optB88-vdW predicts that Sn4P5N3 [R3] (remark: doubtful: it includes the strain energy of another functional's geometry) has an energy relative to the composition-weighted average of SnN2 and SnP2 in their Pa-3 forms of 67.40 meV per atom.
optB88-vdW predicts that Sn4P7N [R3] (remark: doubtful: it includes the strain energy of another functional's geometry) has an energy relative to the composition-weighted average of SnN2 and SnP2 in their Pa-3 forms of 49.61 meV per atom.
optB88-vdW predicts that N7 P1 Sn4 [R3, No. 146] (remark: doubtful: it includes the strain energy of another functional's geometry) has an energy relative to the composition-weighted average of SnN2 and SnP2 in their Pa-3 forms of 109.7 meV per atom.